Calculated properties

Si0.5Ge0.5(100)-(2×1), with one Cl on each dimer atom, etch step (*Si)2SiCl2 + Cl2(g) → (*Si)SiCl3 + *SiCl (Cl2 breaking the Si-Si back bond; once the site has reacted with 1 Cl2), at the Si that starts bonded to Cl at 2.04, Cl at 2.06, Si at 2.33 and Si at 2.33 Å, whose 2.33 Å bond breaks, 1.22 nm² cell / transition-state theory on HSE06-D3(BJ)//r²SCAN+rVV10 with a ωB97M-V cluster correction (remark: r2SCAN+rVV10 missed its lab check on barriers; a higher saddle may lie on the way; a lower path may exist; includes the strain of a crowded layer; one random arrangement of the alloy) / log10 of the reaction rate per free site in s⁻¹ from the gas phase at 1 Torr and 25 °C: -20.6 / log10 of the reaction rate per free site in s⁻¹ from the gas phase at 1 Torr and 250 °C: -10.8 / log10 of the reaction rate per free site in s⁻¹ from the gas phase at 1 Torr and 600 °C: -5.4 / common logarithm of the rate coefficient in s⁻¹ for crossing the barrier from the adsorbed state at 25 °C: -13.8 / common logarithm of the rate coefficient in s⁻¹ for crossing the barrier from the adsorbed state at 250 °C: -3.0
gaseous Sn(CF3), name: (trifluoromethyl)tin / G0W0@ωB97X-D3(BJ)//ωB97X-D3(BJ) (remark: not checked against measurements) / E_B of occupied level 7 (numbered from the HOMO, degenerate levels grouped): 15.2 eV / E_B of occupied level 8 (numbered from the HOMO, degenerate levels grouped): 16.2 eV / E_B of occupied level 9 (numbered from the HOMO, degenerate levels grouped): 18.9 eV / E_B of occupied level 10 (numbered from the HOMO, degenerate levels grouped): 19.3 eV / E_B of occupied level 11 (numbered from the HOMO, degenerate levels grouped): 19.3 eV / E_B of occupied level 12 (numbered from the HOMO, degenerate levels grouped): 22.7 eV
amorphous SiO2 bearing 4.1 fluorine atoms per square nanometer, surface O atom (bonded to Si, and to Mo of the adsorbate; 0.4 Å below the adsorbate-free surface's top heavy atom) beside reacted Mo(NMe2)4 (inserted into a surface Si-O bond), coverage 0.69 per nm² / r²SCAN on r²SCAN+rVV10 geometries (remark: one small patch, and a learned potential made the glass; the surface is metastable, as it has a lower form; other products may be lower) / ground-state QTAIM charge of O: -1.51 e / atoms-in-molecules (AIM) charge on O with the core vacancy present and its charge counted: -0.86 e
m-ZrO2, Ge–Nb complex (Ge_Zr–Nb_Zr), charge -2, spin 1/2, about C1 symmetry, nucleus: Ge with 3 O at 1.95 to 2.02 Å, part of the defect, 3.09 Å from the atom with the most spin / PBEsol on HSE06 geometries / nuclear quadrupole coupling constant C_Q of ⁷³Ge: 43.1 MHz / integrated spin magnetization in the atom's Voronoi volume: 0.001 electrons
Ni (No. 225), in shear on (001) along [110], other stresses relaxed / PBEsol (remark: this method missed its lab check; in PBEsol an instability sets in before the peak) / theoretical shear strength at the first true-stress peak: 19.1 GPa / normalized ideal shear strength τ_max/G: 0.127
amorphous gallium zinc oxide with an atomic Ga:Zn ratio of 2:1, Ga atom (bonded to 4 O and 1 H; to 4 O without the defect; 2.04 Å from the defect) at interstitial H (charge -1; as H on metal; nearest metals Ga at 1.6 Å, Ga at 2.0 Å, Ga at 2.5 Å, Ga at 3.1 Å and Zn at 3.4 Å) / r2SCAN (remark: not checked against measurements; a learned potential made the glass; usually not the lowest form at this charge; without the cell's charged background, about 0.2 eV higher per unit of positive charge; with the core hole its sign may differ) / Ga 1s BE shift (initial state only) vs. mean Ga BE of the defect-free film: 0.29 eV / initial-state Ga 1s core-level shift (CLS) from the same atom's binding energy in the pristine structure: 0.13 eV
hydroxylated α-Al2O3(0001), with 15.3 bridging OH per nm², N atom (in a molecule with no bond to the surface; bonded to N and C) of intact adsorbed benzotriazole, coverage 0.73 per nm² / PBEsol ΔSCF on r²SCAN+rVV10 geometries (remark: its lab check passed, but had no case like this) / E_B(N 1s) (adsorbate-free surface E_vac = 0, calibrated to one experimental line): 404.05 eV
the reaction AlI3* → AlI2* + I* on Al-terminated Al3Ta(110) precovered with 8.6 Cl per nm², 1.4 nm² cell / r²SCAN+rVV10//rev-vdW-DF2 (remark: the same calculation in rev-vdW-DF2 missed its lab check on clean surfaces' barriers; the layer has a lower arrangement that the search missed; the surface itself rearranges; counts from the reactant's rearranged layer; may include a further rebuilding of the surface; it binds differently on the clean surface) / ΔE_TS relative to the clean surface (gas-phase reference for both): 2.88 eV